- PtCs2As2 (Cmcm): r²SCAN mass per unit volume 5.57 g/cc, energy relative to competing phases -24 meV/atom, cohesive energy E_c 3.21 eV per atom